Computed values

Task: estimate the r²SCAN result for the Nb-Rh-Pd compound Nb₂RhPd (space group P4/mmm).
Answer: states at the Fermi level per eV per atom of its element (Nb 4d) 1.07, states at the Fermi level per eV per atom of its element (Rh 4d) 0.49 and states at the Fermi level per eV per atom of its element (Pd 4d) 0.32

Task: estimate the r²SCAN result for the Y-Cu-Au compound YCu₄Au₈ (space group I4/mmm).
Answer: states at the Fermi level per eV per atom of its element (Y 4d) 0.55, states at the Fermi level per eV per atom of its element (Cu 3d) 0.11 and states at the Fermi level per eV per atom of its element (Au 5d) 0.074

Q: What does r²SCAN give for Pb₃Pt₂RhCe₂Ca (space group Amm2)?
A: The states at the Fermi level per eV per atom of its element (Pb 6p) is 0.36.

Q: What does r2SCAN+rVV10 give for Ta₃Se₈Br₆ (space group P1̄)?
A: The states at the Fermi level per eV per atom of its element (Ta 5d) is 0.18, the states at the Fermi level per eV per atom of its element (Se 4p) is 0.050 and the states at the Fermi level per eV per atom of its element (Br 4p) is 0.002.